Computed values

r2SCAN predicts that Mn at the Σ13 (431) symmetric tilt grain boundary about [-111] in fcc Cu (one Cu atom replaced by solute per 0.98 nm² of GB, 3.1 Å from the boundary plane) (remark: this method missed its lab check) has a solute binding energy relative to a substitutional site in bulk Cu, negative if bound of -0.10 eV.